fluorinated monoclinic HfO₂(1̄11) surface (18.3 F/nm²), surface Hf atom (bonded to 3 O, 4 F and H; 2.2 Å below the adsorbate-free surface's top heavy atom) beside intact adsorbed trisilylamine, coverage 0.76 per nm²
functional: r2SCAN ΔSCF on r2SCAN+rVV10 geometries
remark: its lab check passed, but had no case like this; the surface is metastable, as it has a lower form; a bond of the surface opens; less sure, as electrons probably drifted into a level that the hole pulls down; less sure for a transition metal in a compound
ΔBE(Hf 4f7/2) vs. the substrate peak: 0.75 eV
Hf 4f7/2 XPS shift due to final-state effects, measured from the substrate's own peak: 0.08 eV